Calculated properties

cubic Ti6AuSb [Pm-3, #200]; DFT (r2SCAN); plasma energy ħω_p: 2.51 eV; Fermi-surface rms average of v_F: 2.46 ×10⁵ m/s; ρλ: 20.0 ×10⁻¹⁶ Ω m²
tetragonal La2Ir4ZnAs3 [P-4m2, #115]; DFT (r2SCAN); 3d orbital population per Zn atom (occupied states): 9.9; barycentre of the filled part of the Zn 3d band referenced to the Fermi energy: -7.65 eV; 4s orbital population per As atom (occupied states): 1.5; barycentre of the filled part of the As 4s band referenced to the Fermi energy: -12.49 eV; 4p orbital population per As atom (occupied states): 3.5; barycentre of the filled part of the As 4p band referenced to the Fermi energy: -5.03 eV
orthorhombic BaNiPuSe3 [Cmcm, #63]; r²SCAN+rVV10; volume per atom: 25.3 Å^3/atom
Sc3P2 [Pnma]; DFT (r2SCAN); ρλ along the worst axis: 63.1 ×10⁻¹⁶ Ω m²
rhombohedral La6PuO12 [R-3, #148]; r²SCAN+U; μ_0M_s: 0.074 T
orthorhombic BaCa4Mg2 [Cmmm, #65]; DFT (r2SCAN); NN Mg–Mg separation: 3.00 angstrom; nearest-neighbour bond length d(Ca–Mg): 3.46 angstrom; nearest-neighbour bond length d(Ba–Mg): 4.06 angstrom
monoclinic SrBiAs [P21/m, #11]; r²SCAN+rVV10 (remark: metallic, and in good metals electrons carry most of the heat); Pugh's ratio B/G: 1.77; longitudinal elastic wave velocity (v_l): 3.15 km/s; transverse wave speed c_T: 1.79 km/s; mean sound velocity v_m: 1.99 km/s; Debye temperature: 190 K; theoretical minimum κ_L: 0.39 W/m-K
tetragonal RbTlAg2Cl5 [P4/mmm, #123]; r²SCAN+rVV10; volume per atom: 27.1 Å^3/atom
triclinic BiCrGeO5 [P-1, #2]; hybrid DFT (HSE06); largest absolute integrated magnetization in any Cr atomic sphere: 2.41 Bohr magnetons
monoclinic Cs3Pm2TmTe6 [C2/m, #12]; r²SCAN+rVV10; electron effective mass along the b axis: 0.41 mₑ; electron effective mass along a: 0.42 mₑ; effective electron mass along c*: 0.62 mₑ
K6TlBr8 [P-31m]; r²SCAN+rVV10; volume per atom: 35.0 Å^3/atom
tetragonal Ca2MnPt3Ge4 [P-4m2, #115]; DFT (r2SCAN); ρλ along the worst axis: 46.2 ×10⁻¹⁶ Ω m²; transport spin polarisation: 17 %
Ca2Rh5Ga2Sn [P4/mbm]; DFT (r2SCAN); interband part of Im ε(ω) at a photon energy of 3 eV: 9.4; interband part of Im ε(ω) at a photon energy of 5 eV: 8.3
monoclinic MnAl2I2Cl6 [C2/m, #12]; r²SCAN+U+rVV10; chlorine 3p band centre (filled states only, valence band top at zero): -2.50 eV
CoPt5Sb [P4/mmm]; DFT (r2SCAN); 3d orbital population per Co atom (occupied states): 7.5; barycentre of the filled part of the Co 3d band referenced to the Fermi energy: -2.89 eV; 5d orbital population per Pt atom (occupied states): 9.0; barycentre of the filled part of the Pt 5d band referenced to the Fermi energy: -3.37 eV; 5s orbital population per Sb atom (occupied states): 1.6; barycentre of the filled part of the Sb 5s band referenced to the Fermi energy: -10.49 eV
tetragonal Ni2TiIn [P4/mmm, #123]; DFT (r2SCAN); λ at the reflectance dip: 530 nm; dip reflectivity R_dip: 47 %